Calculations on MgCu$_4$Zn$_8$ (#139) with r2SCAN meta-GGA yield a n(Cu 3d) per atom summed over filled states of 9.8, a Cu 3d-band center vs. E$_F$ (occupied states) of -3.65 eV, a n(Zn 3d) per atom summed over filled states of 10 and a Zn 3d-band center vs. E$_F$ (occupied states) of -7.85 eV.

With r2SCAN meta-GGA, we obtain for KHoSiS$_4$ (#4) a n(K 3p) per atom summed over filled states of 6.0, a normalized first moment of the occupied K 3p projected density of states about the VBM of -12.82 eV, a n(Ho 5d) per atom summed over filled states of 1.7, a n(Si 3p) per atom summed over filled states of 2.2, a n(S 3p) per atom summed over filled states of 4.8 and a normalized first moment of the occupied S 3p projected density of states about the VBM of -1.83 eV.

With r²SCAN+rVV10, we obtain for C$_{14}$H$_{24}$Br$_3$CoN$_4$ (#2) a n(N 2p) per atom summed over filled states of 3.3, a normalized first moment of the occupied N 2p projected density of states about the VBM of -5.36 eV, a n(H 1s) per atom summed over filled states of 0.6, a normalized first moment of the occupied H 1s projected density of states about the VBM of -5.39 eV, a n(Co 3d) per atom summed over filled states of 7.4 and a normalized first moment of the occupied Co 3d projected density of states about the VBM of -1.74 eV.

Calculations on Ca5Te4Se (Immm) with r²SCAN+rVV10 yield a n(Te 5s) per atom summed over filled states of 1.8, a normalized first moment of the occupied Te 5s projected density of states about the VBM of -10.14 eV, a n(Te 5p) per atom summed over filled states of 5.4, a normalized first moment of the occupied Te 5p projected density of states about the VBM of -1.68 eV, a n(Se 4p) per atom summed over filled states of 5.4 and a normalized first moment of the occupied Se 4p projected density of states about the VBM of -2.01 eV.

With r2SCAN meta-GGA, we obtain for BaPt2Ge (Pmmn) a n(Ba 5p) per atom summed over filled states of 6.0, a Ba 5p-band center vs. E$_F$ (occupied states) of -13.91 eV, a n(Pt 5d) per atom summed over filled states of 9.2, a Pt 5d-band center vs. E$_F$ (occupied states) of -3.48 eV, a n(Ge 4s) per atom summed over filled states of 1.5 and a Ge 4s-band center vs. E$_F$ (occupied states) of -9.43 eV.

Calculations on RaFeTeO6 (P312) with r²SCAN+U yield a n(O 2p) per atom summed over filled states of 5.0 and a normalized first moment of the occupied O 2p projected density of states about the VBM of -2.81 eV.

With r2SCAN meta-GGA, we obtain for Y$_2$Au$_2$Zn (#127) a n(Y 4d) per atom summed over filled states of 2.3, an Y 4d-band center vs. E$_F$ (occupied states) of -2.45 eV, a n(Au 5d) per atom summed over filled states of 9.6, an Au 5d-band center vs. E$_F$ (occupied states) of -5.25 eV, a n(Zn 3d) per atom summed over filled states of 10 and a Zn 3d-band center vs. E$_F$ (occupied states) of -7.10 eV.

Calculations on CoIn$_6$Bi$_2$ (#189) with r²SCAN+rVV10 yield a n(Co 3d) per atom summed over filled states of 8.0, a Co 3d-band center vs. E$_F$ (occupied states) of -1.43 eV, a n(In 5s) per atom summed over filled states of 1.3, an In 5s-band center vs. E$_F$ (occupied states) of -4.95 eV, a n(In 5p) per atom summed over filled states of 1.8 and a n(Bi 6s) per atom summed over filled states of 1.7.